DFT results

1. HfZrCu (space group I4mm), (101) surface: r2SCAN meta-GGA specific surface energy 2.13 J m-2
2. Sr2LaGaV2O9 (10-1) surface (space group C2, no. 5): r2SCAN meta-GGA specific surface energy 1.06 J m-2
3. SrRh2Si2 (space group I4/mmm), (103) surface: r2SCAN meta-GGA specific surface energy 1.25 J m-2
4. GdFePd6 (331) surface (space group Fm-3m, no. 225): r2SCAN meta-GGA specific surface energy 1.57 J m-2
5. Ba4PtBi2 (100) surface (space group I-42d, no. 122): r2SCAN+rVV10 (remark: perhaps lowered by a distortion) specific surface energy 0.54 J m-2
6. InAlO3 (space group P63/mmc), (10-10) surface: r2SCAN meta-GGA specific surface energy 1.17 J m-2
7. LiTaO3 (space group R-3c), (01-18) surface: r2SCAN meta-GGA specific surface energy 1.23 J m-2
8. Cu14ZnSi4 (001) surface (space group I-42d, no. 122): r2SCAN meta-GGA specific surface energy 1.50 J m-2
9. LiSrBi (210) surface (space group Pnma, no. 62): r2SCAN+rVV10 specific surface energy 0.69 J m-2
10. KNa3Ta4Si8O28 (001) surface (space group P1, no. 1): r2SCAN meta-GGA specific surface energy 0.97 J m-2
11. NaCu2Ga8 (101) surface (space group I4/mmm, no. 139): r2SCAN meta-GGA specific surface energy 0.82 J m-2
12. Cs5RbIn2Bi2As2 (51-2) surface (space group C2/m, no. 12): r2SCAN+rVV10 (remark: perhaps lowered by a distortion) specific surface energy 0.27 J m-2
13. ordered Mg0.25Zn0.75Se (103) surface (space group I-42m, no. 121): r2SCAN+rVV10 specific surface energy 0.70 J m-2
14. Bi25FeO39 (01-1) surface (space group P1, no. 1): r2SCAN+U specific surface energy 0.56 J m-2
15. LiMg2SbP (001) surface (space group P2_1, no. 4): r2SCAN+rVV10 specific surface energy 0.64 J m-2
16. YWN3 (space group Pna21), (010) surface: r2SCAN meta-GGA specific surface energy 1.54 J m-2